Compound & System & Functional & Remark & Result \\
\hline
α-cristobalite SiO2(101) surface with a single-silanol density of 4.9 nm⁻² & reaction O-Fe(iPr-amd)* + NH3 → O-Fe(NH2)* + HiPr-amd (co-reactant's ligand exchange; following O-H* + Fe(iPr-amd)2 → O-Fe(iPr-amd)* + HiPr-amd; the grafted Fe is bonded to one O and one OH of the surface; iPr-amd = N,N'-diisopropylacetamidinato), 1.63 nm² surface cell & ωB97M-V//r2SCAN+rVV10 & not checked against measurements & adsorption energy before reaction (negative if bound) -0.93 eV; reaction energy (from the separated reactants to the separated products) 1.19 eV; reaction energy (from the separated reactants to the separated products, at the best site found) 0.86 eV; reaction energy (from the separated reactants to the adsorbed products, before desorption) -0.29 eV; desorption energy of the gaseous product 1.48 eV \\
otherwise Cl-covered Si(001)-2×1 & reaction PH2C(CH3)3(g) → PH2* + C(CH3)3* (dissociative adsorption) at the two atoms of one dimer (bare Si and bare Si), 2.36 nm² cell & HSE06-D3(BJ)//r2SCAN+rVV10 & not checked against measurements & adsorption energy before reaction (negative if bound) -2.27 eV; reaction energy (from the separated reactants to the product) -2.63 eV \\
slab of Ge(110) whose top-layer atoms are each capped with one H & etch step (*Ge)(*GeH)Ge(OH)2 + H2O(g) → (*Ge)Ge(OH)3 + *GeH2 (H2O breaking the Ge-Ge chain bond; once the site has reacted with 1 H2O), 1.36 nm² surface cell & HSE06-D3(BJ)//r2SCAN+rVV10 & not checked against measurements & adsorption energy before reaction (negative if bound) -0.46 eV; reaction energy (from the separated reactants to the product) 0.58 eV \\
otherwise adsorbate-free GaAs(110) surface & reaction H2(g) + Cl* → H* + HCl(g) (exchange with a surface group; the molecule's H atom bonds to the surface group's Cl atom, and the rest of the molecule stays on the surface) at a surface Ga atom, neighbouring As site occupied by H, cell area 1.35 nm² & HSE06-D3(BJ)//r2SCAN+rVV10 & not checked against measurements & adsorption energy before reaction (negative if bound) -0.14 eV; reaction energy (from the separated reactants to the separated products) 1.13 eV \\